Calculated properties

r²SCAN with HSE06 band edges gives H in an interstitial position (H(i)) in cubic boron arsenide in F-43m (at the chemical potential limit most favorable to the defect) a formation energy with Fermi level at valence band top (charge +1) of 2.42 eV, a formation energy with Fermi level at valence band top (charge 0) of 3.05 eV and a formation energy with Fermi level at valence band top (charge -1) of 4.13 eV.